Simulation summary

near-interface H interstitial in SiO2/Si(111), z = 5.3 Å into a-SiO2 (z = 0 at interface 2), nearest bonded atoms 1 O at q = +1 and 1 Si at q = -1; HSE06 (remark: one site in one model; a metastable level; this method missed its lab check); Et − Ev (0/-1), Si 0.73 eV; (0/-1) charge transition level below the CBM of Si 0.40 eV; E(0/-1) − EV, with EV of amorphous SiO2 4.31 eV; Ec − E(0/-1), amorphous SiO2 3.16 eV
gaseous 2-C4F6⁻, doublet, anion of: hexafluoro-2-butyne; ωB97X-D3(BJ); internuclear distance of the C–F bond 1.367 Å; shortest C–C bond length 1.284 Å; d_max(C–C bond) 1.469 Å
gamma-TiCu in No. 129; PBEsol + Boltzmann transport (remark: the same calculation in r2SCAN missed its lab check); a-axis phonon-limited resistivity at 373 K 19.4 μΩ cm; ρc(373 K), phonon-limited 25.7 μΩ cm; ρph,avg at 373 K (average over directions) 21.2 μΩ cm
oxygen vacancy in amorphous In–Ga–Zn–O (In:Ga:Zn = 4:1:1), model 4 (174 atoms/cell), Fermi level at EC, reservoir ½O2; r2SCAN (remark: a learned potential made the glass; not checked against measurements); formation energy at the most stable site in charge state 0 2.78 eV
wurtzite Al0.75Sc0.25N containing 12.5 at.% gadolinium relative to total cations, zero pressure, one Al30Sc12Gd6N48 SQS; LDA (remark: the same calculation in r2SCAN+rVV10 missed its lab check); kt2 (electromechanical coupling) 22.5 %
Si(100)-(2×1) with the dangling bond of every dimer atom saturated by one H, F atom (in C5H3F6O2; bonded to C; one of 6 alike) of reacted hexafluoroacetylacetone (enol) (turned into C5H3F6O2 (with H from the slab, on Si)), surface concentration Γ = 0.85 nm⁻²; PBEsol ΔSCF on r2SCAN+rVV10 geometries (remark: not checked against measurements; other products may be lower); F 1s binding energy shift relative to F bonded to C in gas-phase hexafluoroacetylacetone (1.34 Å from its heavy neighbor) -1.86 eV
one cobalt atom on free-standing graphene with a single carbon vacancy whose 3 rim atoms are replaced by nitrogen, at its adsorption site; r2SCAN+rVV10 (remark: this method missed its lab check); normal distance to the central plane of the 2D layer 1.13 Å
monoclinic HfO2 in No. 14, Co at the Hf position, charge -1, spin 2, about C1 symmetry, nucleus: O with 1 Co at 1.93 Å and 2 Hf at 2.07 to 2.12 Å, 1.93 Å from the atom with the most spin; PBEsol on HSE06 geometries; ¹⁷O Fermi contact term -16.8 MHz; A_dip(¹⁷O) (A∥ = A_iso + 2A_dip) 4.36 MHz; CQ(¹⁷O) -2.26 MHz; ∫(ρ↑ − ρ↓) dV over the atom's Voronoi cell 0.224 electrons
C in No. 227, B interstitial, electrically neutral, paramagnetic with 1 unpaired e⁻; HSE06 (remark: from a small supercell, whose images affect the defect strongly); shortest B–C interatomic distance 1.57 Å; B–C stretching force constant for the nearest C atom 17.5 eV/Å²; d(B–C) for the 2nd closest C atom 1.57 Å; bond-stretching force constant between boron and its 2nd closest carbon atom 18.8 eV/Å²; B–C distance (3rd nearest C atom) 1.57 Å; B–C bond-stretching force constant k (3rd closest C atom) 16.2 eV/Å²
amorphous InGaZnO_x (In/Ga/Zn molar ratio 2/1/1), O atom (bonded to 2 In and 1 Ga; 3.13 Å from the defect) at an O vacancy (charge 0; the missing O was bonded to 1 In, 1 Ga and 1 Zn; nearest metals Ga at 1.5 Å, In at 1.7 Å, Zn at 2.0 Å, Ga at 3.1 Å and Zn at 3.5 Å); r2SCAN (remark: such values missed their lab check; a learned potential made the glass); NQCC C_Q for ¹⁷O 4.55 MHz; asymmetry parameter η of the electric field gradient tensor 0.46
clean Mo(110), band of the Ti-Cl stretch of Cl bonded to Mo and Ti (one mode per cell) at the reacting site after the step TiCl4 → TiCl3* + Cl*, in-plane cell area of 1.1 nm²; rev-vdW-DF2 (remark: the product may have lower forms); average length of the bonds undergoing the stretching vibration 2.326 Å
GaAs (F-43m) at a substitutional Ge doping level of 8.1×10²⁰ cm⁻³ (As-site dopant fraction x = 3.7%), periodic neutral impurities, r2SCAN lattice of the undoped host, spin-orbit coupling neglected; HSE06 on r2SCAN geometries (remark: not checked against measurements); hole Fermi energy (Ev − EF) with the acceptors replaced by host atoms and their holes compensated by jellium 0.264 eV
amorphous hydrogenated silicon nitride (SiN:H) with 20 atomic percent hydrogen (simulation cell Si44N62H26), reaction Si-H + NH3 → Si-NH2 + H2 of one molecule with one Si-H bond, local geometry of one 1.48 Å bond selected for an energetically low transition state: target Si 1.48 Å from its H and 1.72, 1.73 and 1.75 Å from its three N, outgoing H linked to 1 Si; PBE0-D3(BJ) on r2SCAN+rVV10 geometries (remark: barely checked against measurements; the glass is a bond-switching model; probably about 0.2 eV too low, to judge by coupled cluster on molecules; the highest of 2 saddles); TS energy (relative to the isolated molecule and bare glass) 0.91 eV; reaction barrier measured from the molecule's most stable state beside the bond 0.69 eV
N in place of O at the 180° domain wall on (010) in polar orthorhombic (Pca21) HfO2, with the tetragonal pattern kept and the polar layers in register, charge -1, defect at (0.25, 0.75, 0.25) of the non-polar parent's cell, 3-fold O site, one defect per 106 Å² of wall, wall moving with oxygen staying in its cation tetrahedron; LDA on r2SCAN+rVV10 geometries (remark: not checked against measurements; uncorrected for its images' field, which can attract the wall); activation energy for the domain wall to step through the defect (easier direction) 0.102 eV; energy barrier for the domain wall to step through the defect in the harder direction 0.104 eV; largest overall uphill energy for the domain wall to get past the defect, easier of the two directions 0.525 eV; largest overall uphill energy for the domain wall to get past the defect, harder of the two directions 0.528 eV
CH2C(CH)CH2(ad) → CH2C(C)CH2(ad) + H(ad) on β-Mo2N(001) (Mo/N-terminated); r2SCAN+rVV10//rev-vdW-DF2 (remark: not checked against measurements; the program warned about an electronic state); ΔE of reaction with adsorbates at infinite separation -0.10 eV
the aqueous cleavage of the Ge-Ge bond of GeH2(GeH3)-GeH3 (a cluster model of germanium) by NH3, 3 further explicit waters, etchant at 1 mol/L, direct path with no adduct; r2SCAN-D4/SMD//B3LYP-D4 (remark: this method missed its lab check; the change with temperature is unreliable; ωB97M-V's barriers for Ge and SiGe are far above those from measured etch rates); log10 of the reaction rate per bond in 1/s from the Eyring equation at 80 °C with 1 M etchant -10.5
elementary step IrCl(CO)3* + * → IrCl(CO)2* + CO* on Ir(111); RPBE//rev-vdW-DF2 (remark: it probably has a faster way to split); transition-state energy relative to the adsorbed reactant 0.02 eV; ETS − E(gas-phase reactant) -1.54 eV
alpha-AlF3 in R-3c, As on F's site; HSE06 (remark: the host's gap may be too narrow); (2−/1−) thermodynamic transition level above the valence band edge 9.20 eV; (2−/1−) thermodynamic transition level below the conduction band edge 1.33 eV
clean W(110), reaction Hf(NMe2)4 → C8H23HfN4* + H* (by C-H scission; Hf(NMe2)4 = tetrakis(dimethylamido)hafnium) at a full inhibitor layer of hexafluoroacetylacetone (enol) (bound by Hhfac → C5HO2F6* + ½ H2; 2.0 per nm²), less one molecule per cell,, 1.48 nm² slab cell, gas phase at 10 Pa; transition-state theory on r2SCAN+rVV10 (remark: not checked against measurements; with estimated vibrations); log10 of the net rate per site in s⁻¹ at 150 °C, ignoring competing reactions 4.1; log10 of the net rate per site in s⁻¹ at 250 °C, ignoring competing reactions 4.0; log10 of the net rate per site in s⁻¹ at 350 °C, ignoring competing reactions 3.2
lithium–titanium neutral-atom pair in isolation, vs. Ecm, classical scattering on the repulsive part of V(r), lowest state found; scalar-relativistic CCSD(T) (remark: not checked against measurements); MTCS at 100 eV 1.61 Å²; MTCS at 300 eV 0.752 Å²; MTCS at 1000 eV 0.294 Å²; MTCS at 3000 eV 0.103 Å²
AlN, C at the N position, charge 0, spin 1/2, about Cs symmetry, nucleus: Al with 3 N at 1.89 Å and 1 C at 1.93 Å, 1.93 Å from the atom with the most spin; r2SCAN on HSE06 geometries (remark: the isotropic part lacks core polarization); ²⁷Al isotropic hyperfine coupling constant -24.9 MHz; b(²⁷Al) = (A∥ − A_iso)/2 0.90 MHz
Rh, vacancy-mediated Rh self-diffusion, path: a nearest-neighbour hop; PBEsol (remark: this method missed its lab check); Em(ΔV/V0 = -1.5%, hydrostatic strain) 2.083 eV; Em(ΔV/V0 = +1.5%, hydrostatic strain) 1.927 eV; lowest migration barrier over all orientations under -2% biaxial strain in the (111) plane 2.081 eV; lowest migration barrier over all orientations under +2% biaxial strain in the (111) plane 1.804 eV; lowest migration barrier over all orientations with uniaxial stress along [100] giving -1% strain 1.961 eV; lowest migration barrier over all orientations with uniaxial stress along [100] giving +1% strain 1.868 eV
reaction Ti(N(CH3)2)4* + H* → Ti(N(CH3)2)3* + HN(CH3)2* on Si-terminated C54-TiSi2(111); harmonic transition-state theory on RPBE//rev-vdW-DF2 (remark: a lower path, on which other bonds change too, may exist; the barrier may be far too high, as the path may not begin at the reactant's lowest pose; only an estimate, as no saddle converged); common logarithm of the rate constant of the forward reaction in s⁻¹ per site, at 200 °C and unit coverages 7.4; common logarithm of the rate constant of the forward reaction in s⁻¹ per site, at 300 °C and unit coverages 8.8; common logarithm of the rate constant of the forward reaction in s⁻¹ per site, at 400 °C and unit coverages 9.8; log10 of the backward rate constant in site⁻¹ s⁻¹ at 300 °C and unit coverages 5.1
hexagonal close-packed Os, single-crystalline, (0001) top surface, in-plane current with I ⟂ [11-20], specularity parameter p = 0 at all surfaces; r2SCAN + a Boltzmann size-effect model (remark: not checked against measurements); 295 K resistivity of a square nanowire, 5 nm × 5 nm cross-section 20.7 μΩ cm; 295 K resistivity of a square nanowire, 10 nm × 10 nm cross-section 14.3 μΩ cm; 295 K resistivity of a square nanowire, 20 nm × 20 nm cross-section 11.2 μΩ cm